Simulation summary

Formula	Space group	Theory	Remark	Formation energy from the elements [eV per atom]
Mg7ZnSe6Te2	Amm2	DFT (LDA)	-	-1.05
CuCaAlAs2	Pmmm	PBE+D4	-	-0.06
InB2P3	Fmm2	rVV10	-	0.17
MnFe2Al	I4/mmm	SevenNet-l3i5 (machine-learned potential)	-	-0.24
WMo	Cmmm	DFT-PBE	-	0.00
hexagonal Li3P	P63/mmc	DFT-PBE	-	-0.72
spinel cadmium aluminum sulfide	Fd-3m	PET-MAD-S 1.6+D3(BJ) (machine-learned potential)	-	-1.23
TiMoN2	P-3m1	DFT-PBE	-	-1.04
Mn2FeCo	Pmm2	PET-OMat-S (machine-learned potential)	-	0.01
In3AlAs4	Cc	DFT-r2SCAN	-	-0.44
In2GeSiO7	Cm	DFT-PBEsol	-	-2.02
Hf2Ta3C5	R-3m	DFT-r2SCAN	-	-0.95
Hf2Nb2CrC5	R3m	DFT-PBE	doubtful: it includes the strain energy of another functional's geometry	-0.61
MgCdSSe	R3m	DFT-PBEsol	-	-0.98
WMoZn12	R-3m	MACE-MPA-0 (machine-learned potential)	-	0.00
MgGe2O5	P-1	LAK	doubtful: it includes the strain energy of another functional's geometry	-2.17